Computed values

r2SCAN+rVV10 gives Mg12Zn2AlMoTe16 (#121) a shear modulus G of 13 GPa and an E of 35 GPa.

HSE06 hybrid DFT predicts that NaAgAl2O4 (#164) has a computed VBM–CBM gap of 3.65 eV.